At the LAK on r²SCAN geometries level, a Ga atom (bonded to 4 O; 3.62 Å from the defect) at an O vacancy holding one H (charge -1; as H on metal; the missing O was bonded to 2 In and 1 Ga; nearest metals Zn at 1.7 Å, In at 2.0 Å, In at 2.5 Å, Zn at 3.0 Å and Ga at 3.5 Å) in a-InGaZnO4 model prepared by cooling at 270 K/ps (remark: such values missed their lab check; a learned potential made the glass; it may ionize in a larger cell; metals trap two of the electrons, and in HSE06 such forms are almost never as stable as charge +1; the sign means little, as η is near 1) shows a quadrupole interaction constant C_Q of the ⁷¹Ga nucleus of -17.4 MHz.

According to rev-vdW-DF2//r²SCAN+rVV10, the reaction O-H* + AlCl3 → O-AlCl2* + HCl at a full inhibitor layer of (dimethylamino)trimethylsilane (bound by SiMe3(NMe2) + H* → SiC3H9* + C2H7N; 2.8 per nm²), less one molecule per cell, on OH-terminated amorphous SiO2 (4.1 OH nm⁻²) (in-plane cell area 1.45 nm²) (remark: not checked against measurements; one patch of a glass that a learned potential made; the slab has a lower form) has an ETS relative to the separated reactants of -0.63 eV, a barrier height measured from the adsorbed state of 0.66 eV, a transition-state destabilization by the inhibitor (positive if raised), inhibited minus uninhibited surface at their respective best sites of 0.35 eV, an adsorbed-product state energy with respect to the isolated reactants of -1.15 eV and a reaction energy from the separated reactants to the separated products of -0.78 eV.